Simulation summary

## tetragonal O8 Sn3 Zr1 in I-42m
r²SCAN results
remark: doubtful: the cell and its end members may not have kept one structure
SnO2–ZrO2 mixing energy (P42/nmc endmembers as reference): -6.722 meV atom⁻¹